compound  symmetry  system  functional  total magnetic moment per cell [μB]  highest spin magnetic moment among all atomic sites [μB]
rock salt lead selenide  Fm-3m  vanadium atom occupying a Pb lattice site, 1 in 16  r2SCAN+rVV10  3  2.738